Simulation summary

Q: What does mBJ give for Mg2ZnO3 (I4/mmm) (+1% biaxial strain in the (100) plane)?
A: The CBM effective mass is 0.38 m_0.

Task: estimate the hybrid DFT (HSE06) result for Li9BiSb2 (Immm) (-0.75% biaxial strain in the (001) plane).
Answer: calculated band gap 1.01 eV